Calculated properties

orthorhombic Al6Fe3Ti2Hf (Imm2)
functional: HSE06
ΔHf: 0.0 eV atom⁻¹

trigonal Sn3Hf2S4Se6 (P3m1)
functional: PET-OMat-S+D3(BJ) (machine-learned potential)
remark: without LO-TO splitting
highest-frequency Γ mode without LO–TO splitting: 329 1/cm

orthorhombic Ca4Cu4As2BiSb (Imm2)
functional: PET-OMat-S (machine-learned potential)
cell volume per atom: 22 Å³ per atom

orthorhombic B4P3N (Imm2), +3% biaxial strain in the (010) plane
functional: GFN1-xTB (tight binding)
lowest zone-centre optic mode frequency (negative when imaginary): -159.6 1/cm